At the DFT-PBEsol level, Si at the P position in a sheet of Ge₂PBr (in-plane biaxial strain ε = +2%, substitution fraction 1/8) shows a substitution energy of 1.08 eV.
According to DFT-PBE, Mg substituting for Si in Si4Ge3C (space group P-43m) (1 in 16) has a substitution energy of 0.15 eV.
According to PET-MAD-S 1.6 (machine-learned potential), Ge at the Si position (3-fold site) in SiSn (space group Ama2, no. 40) (substituted fraction x = 1/16) has a substitution energy of -0.30 eV.
At the DFT (LDA) level, Ge substituting for Bi (site 2 of 3) in a sheet of In2SbBi (1 in 6) (remark: doubtful: it includes the strain energy of another functional's geometry) shows a substitution energy of 0.67 eV.
According to DFT (LDA), P at the As position in zinc blende InAs (substituted fraction x = 1/16) (remark: doubtful: it includes the strain energy of another functional's geometry) has a substitution energy of -0.01 eV.
At the DFT-PBE level, P at the C position (site 1 of 6) in MoSi₂C₃ (space group P3m1, no. 156) (substituted fraction x = 1/24) shows a substitution energy of -0.69 eV.
At the WC level, Ge at the Si position (site 2 of 3) in Si₅C (space group I4̄m2, no. 119) (substituted fraction x = 1/45) (remark: doubtful: it includes the strain energy of another functional's geometry) shows a substitution energy of 0.20 eV.
At the DFT (r2SCAN) level, Bi at the vanadium position in Hf₂TiVN₄ (space group P2/m, no. 10) (substituted fraction x = 1/4) (remark: doubtful: it includes the strain energy of another functional's geometry) shows a substitution energy of 7.42 eV.
At the MACE-MPA-0 (machine-learned potential) level, Ta at the Hf position (8-fold site) in Hf₃TiO₈ (space group Fmm2, no. 42) (substituted fraction x = 1/6) shows a substitution energy of 2.16 eV.
According to optB86b-vdW, Ni at the Cu position in WCuAl₄ (space group Cmme, no. 67) (substituted fraction x = 1/6) (remark: doubtful: it includes the strain energy of another functional's geometry) has a substitution energy of -0.98 eV.
According to PET-OMAD-S (machine-learned potential), Sc at the Ti position in TiTaSi₄ (space group F222, no. 22) (substituted fraction x = 1/6) has a substitution energy of 0.68 eV.
At the DFT-PBEsol level, Ga at the Si position (site 4 of 4) in SiO₂ (space group P1, no. 1) (substituted fraction x = 1/8) (remark: doubtful: it includes the strain energy of another functional's geometry) shows a substitution energy of 5.84 eV.
At the MACE-MPA-0 (machine-learned potential) level, Sb at the Ge position in GeSi₃O₈ (space group Immm, no. 71) (substituted fraction x = 1/4) shows a substitution energy of 2.37 eV.
At the DFT (r2SCAN) level, Mg at the Ti position in TiWC (space group P3m1, no. 156) (substituted fraction x = 1/9) shows a substitution energy of 2.59 eV.
At the PET-MAD-S 1.6 (machine-learned potential) level, Sn at the Nb position (site 4 of 5) in Zr₂TaNb₅N₅ (space group Pmm2, no. 25) (substituted fraction x = 1/10) shows a substitution energy of 3.35 eV.
At the DFT (r2SCAN) level, Ti substituting for Zr (site 2 of 2) in HfZr3O8 (space group Pmm2) (1 in 6) shows a substitution energy of 1.48 eV.
At the DFT-PBE level, Sn at the Ti position in osbornite (TiN) (substituted fraction x = 1/16) shows a substitution energy of 6.57 eV.
At the DFT-PBE level, Zn at the Al position (next to 3 As and 1 Sb) in Al₃As₂Sb (space group Cm, no. 8) (substituted fraction x = 1/15) shows a substitution energy of 0.83 eV.
At the DFT-PBEsol level, V substituting for Nb in TaNb2C3 (space group P-3m1) (1 in 8) shows a substitution energy of 0.60 eV.
At the DFT (r2SCAN) level, La on a lattice site in fcc Pa (substituted fraction x = 1/27) (remark: doubtful) shows a substitution energy of 0.65 eV.
At the DFT-PBE level, Ga at the Ge position (4-fold site) in SnGe₄SiN₈ (space group C2/m, no. 12) (substituted fraction x = 1/8) (remark: doubtful: it includes the strain energy of another functional's geometry) shows a substitution energy of 0.41 eV.
According to MS2, N substituting for O (site 2 of 2) in LiO (space group P-62m) (1 in 18) (remark: doubtful: it includes the strain energy of another functional's geometry) has a substitution energy of 3.77 eV.
According to DFT-PBEsol, Pd at the Cu position (12-fold site) in cuprostibite (Cu₂Sb) (substituted fraction x = 1/16) (remark: doubtful: it includes the strain energy of another functional's geometry) has a substitution energy of -0.76 eV.
According to SevenNet-l3i5 (machine-learned potential), P substituting for Te in a sheet of WTe2 (1 in 24) has a substitution energy of -0.49 eV.
According to LAK, Ti at the Sc position in Sc₄Ir₇Si₆ (space group Im3̄m, no. 229) (substituted fraction x = 1/8) (remark: doubtful: it includes the strain energy of another functional's geometry) has a substitution energy of 0.78 eV.
According to PET-OMat-S (machine-learned potential), Bi at the S position in NaLuS₂ (space group R3̄m, no. 166) (substituted fraction x = 1/14) has a substitution energy of 4.45 eV.
At the WC level, Sb at the S position (site 1 of 2) in Mg₂Hg₂SeS₃ (space group Fmm2, no. 42) (substituted fraction x = 1/12) (remark: doubtful: it includes the strain energy of another functional's geometry) shows a substitution energy of 2.81 eV.
According to SevenNet-0 (machine-learned potential), Ga at the Ge position in WGeSi (space group I4mm, no. 107) (substituted fraction x = 1/9) has a substitution energy of -0.13 eV.
At the rev-vdW-DF2 level, Pb substituting for In in wurtzite InP (space group P63mc) (1 in 18) (remark: doubtful: it includes the strain energy of another functional's geometry) shows a substitution energy of 1.33 eV.
According to DFT (r2SCAN), Ga at the Ge position in CdGeO₃ (space group R3̄c, no. 167) (substituted fraction x = 1/8) has a substitution energy of 0.98 eV.
At the DFT (r2SCAN) level, Cd at the In position in InGaScSb₃ (space group I4mm, no. 107) (substituted fraction x = 1/5) shows a substitution energy of 0.29 eV.
At the PET-OMat-S (machine-learned potential) level, Ga at the Fe position in FeNiB₂ (space group Amm2, no. 38) (substituted fraction x = 1/6) shows a substitution energy of 2.55 eV.